{"formula": "MgCdGe", "sg": "F-43m", "xc": "HSE06 hybrid DFT", "remark": "doubtful: it includes the strain energy of another functional's geometry", "energy of mixing from Mg2Ge and Cd2Ge in the Fm-3m structure [meV/atom]": -17.62}